DFT results

r2SCAN+U predicts that orthorhombic CuSiO3 (space group Pmma) has a crystallographic density Dx of 4.01 g/cm^3 and a formation energy with respect to competing phases of 35 meV per atom.
HSE06 gives cubic MgNaF3 (space group Pm-3m) a calculated smallest valence-to-conduction band separation at the same k-point of 8.87 eV.
r²SCAN gives VO2(B) (space group C2/m) an E_form of -2.6 eV/atom. Experiment gives VO2 (P21/c) a formation enthalpy of -176 kcal/mol (298 K).
r²SCAN predicts that hexagonal VGe2 (space group P6222) has an elastic shear modulus of 114 GPa and a modulus of elasticity in tension of 271 GPa.
PBEsol predicts that hexagonal AlFeLiH6 (space group P63) has an E_form of -0.3 eV/atom.
spin-polarised G₀W₀@HSE06 gives MgFe2Cr3O8 (space group R3m) a height of the lowest empty d state above the conduction band bottom from one-shot GW on top of HSE06 of 0.00 eV.
r²SCAN predicts that the (130) surface of Cd5TeSe4 (space group I-4) has a surface energy γ of 0.4 J/m².
HSE06 predicts that monoclinic YSb3S6 (space group P21/m) has a calculated band gap Eg of 1.6 eV.
r²SCAN gives the (101) surface of Na4FeAl3O8 (space group P1) (remark: may be polar) a surface energy γ of 1.4 J/m².
r2SCAN+rVV10 predicts that tetragonal Sn3CaTe4 (space group P4/mmm) has a V/N of 32 Å³ per atom.
r2SCAN+DMFT at 600 K with a fixed double counting, paramagnetic gives trigonal VIn2Te4 (space group P-3m1) a DMFT local moment μ_loc (instantaneous) of 3.178 Bohr magnetons and a long-time μ_loc (DMFT) of 3.03 Bohr magnetons.
r2SCAN+rVV10 gives the (11-1) face of monoclinic Na2H2P2O7·6H2O (space group C2/c) an E_vac − E_VBM of 7.4 eV.
r²SCAN predicts that orthorhombic Ga2PbO4 (space group Ama2) has an elastic shear modulus of 34 GPa and a modulus of elasticity in tension of 87 GPa.
r2SCAN+rVV10 gives tetragonal Au4NaF5 (space group I4/m) a magnetic moment per atom of 0.0 Bohr magnetons per atom.
AFQMC on cohesion (against r2SCAN) predicts that monoclinic Sb2O5 (space group C2/c) has an AFQMC correction to the cohesive energy of -0.04 eV/atom.
r²SCAN predicts that the (112) face of orthorhombic Ru6NiTa5 (space group Immm) (no spin) has a work function of 4.4 eV.